Computed values

Q: What does HSEsol+SOC give for chalcopyrite AuInS2?
A: The theoretical E_g (direct) is 0.166 eV.